NbMo (space group Pm-3m), Hf_Nb, 25% Hf doping | DFT (PBEsol) | D(E) averaged from about 0.4 eV below to about 0.4 eV above E_F: 0.956 states/eV per atom
Be2Y2SiO7 (space group P-421m), (100) surface, 3.6 Å film | r2SCAN+D3(BJ) | calculated minimum direct band gap: 4.458 eV
Zr₃Pd₅ (space group P4/mmm) | vdW-DF2 | D(E) averaged from about 0.4 eV below to about 0.4 eV above E_F: 0.638 states/eV per atom
AuSbS₂ (space group P-1), Cd_Sb, on 1 of 8 sublattice sites | HSE06 hybrid DFT (remark: doubtful: it includes the strain energy of another functional's geometry) | substitution energy: 0.81 eV
Mg₄Rh₅Zn (space group P4/mmm), (110) surface plane, slab thickness = 6.5 Å | r2SCAN+SOC | WF: 4.43 eV
Al₃InN₄ (space group Amm2) | HSE06 hybrid DFT | excess enthalpy over a mechanical mixture of P42/mnm AlN and P42/mnm InN: 77.18 meV/atom
TaMn₂B₄ (space group Immm), Ga_B (3-fold site), on 1 of 20 sublattice sites | MACE-MPA-0 (machine-learned potential) | substitution energy: 4.27 eV
LaYAl₂ (space group P4/mmm), (110) surface plane, slab thickness = 10.3 Å | r2SCAN meta-GGA | specific surface energy: 1.01 J/m²
ScPtIn₂ (space group I4/mmm), (100) surface plane, slab thickness = 9.0 Å | DFT-LDA | calculated band gap E_g: 0.00 eV
Ga₂Al₃As₃Sb₂ (space group Imm2), Al_Ga⁰ (next to 4 As), 30-atom supercell, referenced to the pure elements | r2SCAN meta-GGA | energy of formation: -0.35 eV
CsNaTlBi (space group R3m), Tlᵢ⁰, 32-atom simulation cell | MS0 (remark: doubtful) | total spin moment m_s of the cell: 0.340 μB | largest local spin magnetic moment μ_spin: 0.025 μB
TiP₂S₆ (space group R3) | r2SCAN+D3(BJ)-ATM | calculated widest band gap in the vicinity of the Fermi level: 1.470 eV | calculated HOMO-LUMO gap: 1.470 eV
Ti5Nb2 (space group C2/c) | r2SCAN meta-GGA | D(E) averaged from about 0.4 eV below to about 0.4 eV above E_F: 1.201 states/eV per atom
TiSnPt₂Se₈ (space group P3m1), Ga_Sn, on 1 of 4 sublattice sites | rVV10 | D(E) averaged from about 0.4 eV below to about 0.4 eV above E_F: 0.333 states/eV per atom
BaLaTi₂N₅ (space group P4/mmm) | r2SCAN meta-GGA | cell volume per atom: 14.3 Å3/atom
MnAlSi (space group P4/nmm), (001) surface, 22.8 Å film | v2-sregTM | D(E) averaged from about 0.2 eV below to about 0.2 eV above E_F: 0.373 states/eV per atom | near-E_F spin polarization: -26.77 % | largest local spin magnetic moment μ_spin: 1.823 μB
Hf₃Zr₂S₆Se₄ (space group P3m1), V_Se⁰ (site 3 of 4), 45-atom supercell, referenced to the pure elements | rVV10 | energy of formation: 2.89 eV
MgSc₂Zr (space group P4/mmm), Hf_Zr, on 1 of 8 sublattice sites | r2SCAN+SOC (remark: doubtful: it includes the strain energy of another functional's geometry) | substitution energy: 0.06 eV
Fe₅Ni (space group C2/m) | r2SCAN meta-GGA (remark: not the ground state; doubtful: it includes the strain energy of another functional's geometry) | formation energy from the elements: 0.27 eV atom⁻¹
Cd₅S₃Se₂ (space group Cm), (010) surface plane, slab thickness = 4.2 Å | r2SCAN meta-GGA | ionization potential (IP): 6.12 eV
CrCo₂Ga Heusler alloy, Mn_Cr, on 1 of 8 sublattice sites | r2SCAN meta-GGA | D(E) averaged from about 0.4 eV below to about 0.4 eV above E_F: 0.800 states/eV per atom | near-E_F spin polarization: 53.58 % | total spin moment m_s of the cell: 25.93 μB | largest local spin magnetic moment μ_spin: 3.136 μB
Pb₄SnSeTe₄ (space group R-3m), (11-20) surface plane, slab thickness = 6.7 Å | SOGGA | calculated band gap E_g: 0.00 eV
YOBr (space group P4/nmm) | DFT (PBEsol) | calculated band gap E_g: 4.37 eV
Hf2GeSb (space group P63/mmc), Sn substituting for Ge, 1 in 8 | HSE06 hybrid DFT | substitution energy: 1.31 eV